HSE06 hybrid DFT predicts that the Ir_i defect in zinc-blende gallium arsenide [F-43m] (charge +2, spin 1/2, about Cs symmetry, nucleus: As with 1 Ir at 2.42 Å and 3 Ga at 2.47 to 2.51 Å, 2.42 Å from the atom with the most spin, mean of 2 alike) has a quadrupole coupling constant e²qQ/h of ⁷⁵As of 66.4 MHz, a quadrupolar asymmetry parameter ηQ of 0.42, a site spin magnetisation (Voronoi-cell integration) of 0.045 electrons, a Np↑ − Np↓ in the atom's PAW sphere of 0.013 electrons and an atomic d spin population ρd (PAW sphere) of 0.003 electrons.